According to MACE-MPA-0 (machine-learned potential), Y2Se3 (R-3c) has a volume per atom of 29.2 Å^3/atom.
At the r²SCAN level, the tantalum niobium oxide Ta2NbO6 (P4_2/mnm) shows a volume per atom of 11.8 Å^3/atom.
At the HSE06 level, MgAs2P2 (P2_1/c) shows a volume per atom of 21.5 Å^3/atom.
At the LDA level, intermetallic IrIn2 (Fm-3m) shows a volume per atom of 20.6 Å^3/atom.
At the HSE06 level, the magnesium mercury zinc telluride MgHgZnTe3 (Cm) shows a volume per atom of 32.6 Å^3/atom.
At the r²SCAN level, Mg2ZnCd2HgTe6 (Cm) shows a volume per atom of 33.7 Å^3/atom.
At the SevenNet-0 (machine-learned potential) level, CoNi3 (I4/mmm) shows a volume per atom of 10.9 Å^3/atom.
At the r²SCAN level, the titanium aluminum nitride Ti2AlN (P6_3/mmc) shows a volume per atom of 13.1 Å^3/atom.
According to rVV10, intermetallic Nb3V2W3 (Cmmm) has a volume per atom of 16.6 Å^3/atom.
According to LDA, the palladium selenide Pd5Se4 (P2_1/c) has a volume per atom of 18.1 Å^3/atom.
According to GGA-PBEsol, intermetallic MoPd7Rh (Fmm2) has a volume per atom of 14.4 Å^3/atom.
At the r²SCAN level, In3CuAl3Ge2 (P-62m) shows a volume per atom of 19.3 Å^3/atom.
According to r²SCAN, Cd3Zn2TeSe4 (Cm) has a volume per atom of 27.3 Å^3/atom.
According to GGA-PBEsol, CsRbNa2Zn2S4 (C2) has a volume per atom of 25.5 Å^3/atom.
At the r²SCAN level, intermetallic Sc2ZnAl (P4/mmm) shows a volume per atom of 18.9 Å^3/atom.
According to HSE12+SOC, Y3Au2Al (P4/mmm) has a volume per atom of 23.2 Å^3/atom.
According to MACE-MPA-0 (machine-learned potential), SbGaO2S (P4mm) has a volume per atom of 15.9 Å^3/atom.
According to GGA-PBEsol, ScMn3Rh3P4 (P-6m2) has a volume per atom of 12.6 Å^3/atom.
At the HSE06 level, the lithium silver lutetium telluride LiAg3Lu4Te8 (P-3m1) (remark: doubtful: the cell may not be fully relaxed) shows a volume per atom of 27.7 Å^3/atom.
According to MACE-MPA-0 (machine-learned potential), the thallium aluminum gallium selenide Tl2AlGaSe4 (I-42m) has a volume per atom of 27.8 Å^3/atom.
At the LDA+U level, the magnesium nickel oxide MgNiO3 (R-3) shows a volume per atom of 9.1 Å^3/atom.
At the PET-MAD-S 1.6 (machine-learned potential) level, the magnesium beryllium tin arsenide MgBeSn2As4 (I-4) shows a volume per atom of 24.9 Å^3/atom.
At the HSE06 level, intermetallic MnIrCoPb (Imm2) shows a volume per atom of 16.0 Å^3/atom.
At the GGA-PBEsol level, intermetallic Fe5Al6 (Immm) shows a volume per atom of 12.5 Å^3/atom.